Calculated properties

RPBE//r2SCAN+rVV10 predicts that the etch step (*O)SiF3 + *Si-F → *O-*Si + SiF4(g) (SiF4 leaving, with a neighbour's F; once the site has reacted with 1 HF) on α-quartz SiO2(0001) with a surface F density of 9.7 nm⁻² (in-plane cell area of 1.44 nm²) (remark: r2SCAN+rVV10 missed its lab check on desorption; a better way to the gas may need less) has a desorption energy of the gas-phase product of -0.13 eV.